orthorhombic Mg4La2PtCu (Amm2), Mn dopant on a Cu site, 1 in 4; DFT (PBEsol); density of states within about 0.4 eV of the Fermi level: 0.626 states/eV per atom
tetragonal MnCo2Sn (P4/mmm), Ge dopant on a Sn site, 25% Ge; AM05; density of states within about 0.4 eV of the Fermi level: 0.585 states/eV per atom; spin polarisation near the Fermi level: 26.80 %; net spin moment of the cell: 20.01 μB; largest spin moment on one atom: 3.098 μB
trigonal W3SnS7Se (P3m1), As dopant on a S site (site 7 of 7), 1 in 21; rVV10; density of states within about 0.4 eV of the Fermi level: 0.193 states/eV per atom
orthorhombic ordered Zr0.5Ti0.5TaSi4 (Amm2), neutral antisite Zr on the Ta sublattice, 36-atom cell; DFT (PBEsol) (remark: doubtful: it relaxed to a cell whose proportions differ from the given one's by over 8%); density of states within about 0.4 eV of the Fermi level: 0.398 states/eV per atom
triclinic Ni4PdSn (P-1); AM05; density of states within about 0.4 eV of the Fermi level: 1.474 states/eV per atom
cubic Au3Cu (Pm-3m), Rh dopant on a Cu site, 1 in 8; DFT (r2SCAN); density of states within about 0.4 eV of the Fermi level: 0.329 states/eV per atom
Nb6Mo5Ge (Immm); hybrid DFT (HSE06); density of states within about 0.4 eV of the Fermi level: 0.475 states/eV per atom
cubic PtIn2 (Fm-3m); LAK; density of states within about 0.4 eV of the Fermi level: 0.321 states/eV per atom